Computed values

Task: estimate the r²SCAN result for a (11$\bar{2}$0)-oriented surface of CdZn$_{3}$Se$_{2}$Te$_{2}$ [R3m] (10.5 Å thick layer).
Answer: ionization potential 5.6 eV

Task: estimate the GW (G0W0@r2SCAN) result for CaO4Cl2 [Ccce].
Answer: theoretical band gap 5.9 eV

Q: What does PET-OMAD-S (machine-learned potential) give for LaScNi$_{2}$Sn$_{2}$ [P$\bar{3}$m1]?
A: The volume is 20 Å³ per atom.

Task: estimate the OFR2 result for thulium(III) hydride (TmH$_{3}$) [P6$_{3}$/mmc].
Answer: net moment 0.5 μB per atom

Q: What does SCAN+rVV10 give for a (11$\bar{2}$0)-oriented surface of Sc$_{2}$PAs [R$\bar{3}$m] (3.8 Å thick layer)?
A: The electron affinity is 3.9 eV.

Q: What does HSE give for Al$_{4}$InGaP$_{4}$As$_{2}$ [Cm]?
A: The mean distance from In to its 4 nearest neighbours is 2.526 Å and the mean distance from Al to its 4 nearest neighbours is 2.407 Å.

Task: estimate the HSEsol result for a (010)-oriented surface of TiMoAl$_{2}$ [Imm2] (12.6 Å thick layer).
Answer: density of states within about 0.2 eV of the Fermi level 0.487 states/eV per atom

Q: What does SG4 give for the neutral Vac$_{\mathrm{Ga}}$ defect (site 2 of 4) in Ga$_{4}$N$_{3}$As [Pmn2$_{1}$] (32-atom host supercell, chemical potentials taken from the elemental phases) (remark: doubtful: it includes the strain energy of another functional's geometry)?
A: The defect formation energy is 4.3 eV.

Task: estimate the r2SCAN+SOC result for the Pt$_{\mathrm{Nb}}$ defect (next to 2 Au and 12 Nb) in Nb$_{3}$Au$_{2}$ [I4/mmm] (1/15 substitution).
Answer: density of states within about 0.4 eV of the Fermi level 0.688 states/eV per atom

Task: estimate the PET-OMat-S (machine-learned potential) result for Ca$_{4}$Rh$_{2}$Zn$_{3}$ [C2/m].
Answer: bulk modulus 40 GPa

Task: estimate the DFT-LDA result for a neutral Rb-on-Sr antisite in Rb2SrCaAs2 [P-4m2] (24-atom cell).
Answer: net spin moment of the cell 0.999 μB and largest spin moment on one atom 0.087 μB

Task: estimate the GGA-PBEsol result for a (100)-oriented surface of Mo$_{2}$RuNi [I4/mmm] (5.7 Å thick layer).
Answer: density of states within about 0.2 eV of the Fermi level 1.117 states/eV per atom